Calculated properties

- a free-standing (101) film of 8 cation layers cut from non-polar orthorhombic (Pbcn) Hf0.5Zr0.5O2, indexed on a 4.9 × 5.7 × 5.2 Å cell, Hf and Zr in alternate planes, with 3 H2O taken up on each face per 41 Å² cell: r2SCAN+rVV10 (remark: the same calculation in HSE06 missed its lab check; sensitive to the arrangement of H; the k-mesh can miss a band edge) ionisation energy I from bulk E_v (mean of top and bottom faces) 6.34 eV
- free-standing (010) slab of polar orthorhombic (Pca21) ZrO2 with 6 cation layers, c-axis polarization, (2×1) surface cell, unpassivated, 1 Ti on Zr sites in a 54 Å² cell, dopants in the second cation layer: one-shot HSE06 on r2SCAN+rVV10 orbitals and geometries (remark: not checked against measurements; the k-mesh can miss a band edge) ionization potential (IP) at the face nearest the dopants 8.57 eV, ionization energy at the surface far from the dopants 8.76 eV, χ (dopant-side surface) 3.52 eV, electron affinity (E_vac − E_C), far face 3.70 eV, calculated energy gap (counting any surface states) 5.06 eV